Calculations on Al on Si's site next to Al on Si's site in β-Si3N4 (P63/m) (charge -1, spin 1/2, about Cs symmetry, nucleus: Si with 4 N at 1.69 to 1.75 Å, 3.43 Å from the atom with the most spin, mean of 4 alike) with hybrid DFT (HSE06) (remark: the isotropic part lacks core polarization) yield an isotropic ²⁹Si hyperfine coupling a of 3.31 MHz and an axial ²⁹Si hyperfine coupling b (A∥ = a + 2b) of -0.47 MHz.

With r2SCAN+rVV10, we obtain for the reaction NH3 → NH2* + H* (dissociative adsorption) on bare RuO2(110) surface (in-plane supercell area 1.18 nm²) (remark: r2SCAN+rVV10's magnetism here may be an artefact) a Bader charge of the reacting Ru atom at the transition state of 1.81 e, a Bader charge of the reacting O atom at the transition state of -1.04 e, a Bader charge of the reacting N atom at the transition state of -1.11 e and a Bader charge of the reacting H atom at the transition state of 0.59 e.

Calculations on O vacancy in amorphous In–Mg–Zn–O with a cation ratio In:Mg:Zn of 3:1:2 with hybrid DFT (HSE06) (remark: a learned potential made the glass; probably too shallow; leaves out levels buried in the valence band; some of its traps are shallow in r2SCAN, and may ionise in a larger cell) yield a standard deviation over sites of the filled Kohn-Sham defect level (charge 0) of 0.35 eV.

Calculations on the reaction O(g) → O(surface) on CoSi2(111) with Si–Co–Si trilayer termination and 16.4 O atoms nm⁻² adsorbed on the initially clean surface (1.10 nm² slab cell) with RPBE//r2SCAN+rVV10 (remark: not checked against measurements; a rebuilt layer, which a real surface needn't reach; the slab may be too thin) yield a mean reaction energy (from zero up to this coverage) of -6.47 eV.

With harmonic transition-state theory on RPBE//rev-vdW-DF2, we obtain for the reaction Ir(CH2CHCHCH2)(Cp)* + O* → Ir(cyclo[CCHCHCHCH])(CH2CHCHCH2)* + OH* on Ir(111) (remark: an adsorbate's ring lies on the surface, and has nearly left its metal; a lower path, on which other bonds change too, may exist) a log10 of the backward rate constant in s⁻¹ (300 °C, per site at unit coverages) of -4.7.

Calculations on an O atom (of a hydroxyl; neighbours In at 2.12 Å (which has 6 O), In at 2.26 Å (6 O); H at 0.976 Å; 0.98 Å from the defect) at interstitial H (charge +1; as a hydroxyl; nearest metals Ga at 2.5 Å, In at 2.6 Å, In at 2.7 Å, In at 2.8 Å and In at 2.8 Å) in non-crystalline In–Ga–Zn oxide with [In]:[Ga]:[Zn] = 3:2:1 (broadened by 1 eV, energy scale aligned to the experimental peak of ZnO) with LAK with a full core hole on r2SCAN geometries (remark: not checked against measurements; a learned potential made the glass) yield a peak cross-section of the O K-edge absorption (1st of 3 peaks) of 1.26 Mb, a peak cross-section of the O K-edge absorption (2nd of 3 peaks) of 0.96 Mb and a peak cross-section of the O K-edge absorption (3rd of 3 peaks) of 0.39 Mb.

Calculations on self-trapped holes (a peroxide at charge +2) in amorphous In-Ga-Zn oxide (In:Ga:Zn = 5:1:3) (residing within a few Å of oxygen at the upper edge of the valence band, initially bound to zinc at 1.89 Å and to indium at 2.07, 2.24 and 2.24 Å) with DD-PBE0 (remark: a learned potential made the glass; not checked against measurements, and a related check on crystals missed; a single hole may be bound too weakly; one site in one model) yield a transition level below conduction band (+2/+1) of 1.13 eV and a transition level above valence band (+2/+1) of 1.53 eV.

With r2SCAN with a full core hole, we obtain for an O atom (neighbours Zn at 1.95 Å (which has 4 O), Zn at 1.97 Å (4 O), In at 2.14 Å (5 O), In at 2.28 Å (4 O); 3.15 Å from the defect) at an O vacancy (charge 0; the missing O was bonded to 3 In and 1 Zn; nearest metals In at 2.0 Å, Zn at 2.4 Å, In at 2.5 Å, In at 2.5 Å and In at 3.0 Å) in non-crystalline In–Ga–Zn oxide with [In]:[Ga]:[Zn] = 1:3:6 (remark: such values missed their lab check; a learned potential made the glass; it may ionize in a larger cell) a shift of the onset of the O K-edge absorption (relative to the same atom without the defect) of -0.85 eV and a shift of the centroid of the O K-edge absorption (relative to the same atom without the defect) of 0.03 eV.